First-principles data

formula & case & theory & remark & E$_{seg}$ at the most stable site (reference: most stable site in bulk Cu, negative = bound) [eV] \\
\hline
Ru at the Σ9 symmetric tilt GB in fcc Cu with boundary plane (114) and tilt axis [1-10] & 0.92 at/nm² of solute & r2SCAN & this method missed its lab check; a lower structure may exist & -0.22 \\